First-principles data

compound; symmetry; case; method; result
Ca3MgLa2Pt4; C222; -; SevenNet-l3i5 (machine-learned potential); volume 24.9 Å³ per atom
tetragonal Au₂Cu₂Sn; P4/mbm; -; AM05; density of states within about 0.4 eV of the Fermi level 0.269 states/eV per atom
orthorhombic Sc₂TiO₅; Cmc2₁; Sc-site Hf (site 1 of 2), site fraction 1/12; DD-RSH-CAM; "calculated gap between filled and empty levels 3.346 eV; net spin moment of the cell 1 μB; largest spin moment on one atom 0.751 μB"
rhombohedral Pt₃Ni₅; R3m; -; MACE-MPA-0 (machine-learned potential); volume 13.1 Å³ per atom